Simulation summary

When Ba2CuNSe(2 0 1) surface [P4/mmm] is calculated with r2SCAN meta-GGA, the γ_surf is 0.35 J m-2.

When the (152) surface of CaMnO3 [Cmcm] is calculated with r2SCAN+U, the γ_surf is 1.38 J m-2.

We ran r2SCAN+U on Ca2O8W3(1 0 0) surface [Cm] (remark: perhaps lowered by a distortion) and found that its γ_surf is 1.01 J m-2.

We ran r2SCAN meta-GGA on AgIn2NaS4(1 2 1) surface [Imma] (remark: perhaps lowered by a distortion) and found that its γ_surf is 0.48 J m-2.

We ran r2SCAN meta-GGA on HoPdSc(1 0 1) surface [Pnma] and found that its γ_surf is 1.34 J m-2.

We ran r2SCAN+rVV10 on the (210) surface of Tl2SiTe4 [Pnma] and found that its γ_surf is 0.37 J m-2.

When the (10-12) surface of BaZrS3 [P63/mmc] is calculated with r2SCAN+U (remark: perhaps lowered by a distortion), the γ_surf is 0.61 J m-2.

When the (01-15) surface of Nb3Mo2B12 [R-3m] is calculated with r2SCAN meta-GGA, the γ_surf is 2.28 J m-2.